Computed values

| crystal | space group | case | theory | calculated smallest valence-to-conduction band gap at the same k-point [eV] |
|---|---|---|---|---|
| MgAl₁₀O₁₆ | R3m | ε_[11̄00] = +1.6%, uniaxial | GW (G0W0 from r²SCAN) | 7.616 |
| RhTeBr | P3m1 | - | DD-RSH-CAM | 2.159 |